Computed values

Within r2SCAN+SOC, HfPdCu (space group P4/mmm) is found to have a density of states within about 0.2 eV of the Fermi level of 0.410 states/eV per atom.
The (110) facet of Ag$_8$In$_3$ (space group C2/m) (thickness t = 7.4 Å) was studied in DFT-LDA (remark: doubtful), where its density of states within about 0.2 eV of the Fermi level equals 0.387 states/eV per atom.